Calculated properties

Task: estimate the PET-OMAD-S (machine-learned potential) result for In2NbVO8 (indium niobium vanadium oxide) (Amm2) (1 + 1 superlattice).
Answer: elastic Debye temperature θD 379.1 K

Q: What does GGA-PBEsol give for Co2PtAl3 (P4/mmm)?
A: The elastic Debye temperature θD is 491.2 K.